Simulation summary

Formula & Symmetry & System & Theory & Remark & E$_{form}$ [eV] \\
\hline
ordered In$_{0.8}$Al$_{0.2}$As$_{0.2}$P$_{0.8}$ & #8 & Al$_\text{P}^{0}$ defect (site 1 of 4), supercell size: 30 atoms, reference: pure elements & SCAN & doubtful: it includes the strain energy of another functional's geometry & 3.37 \\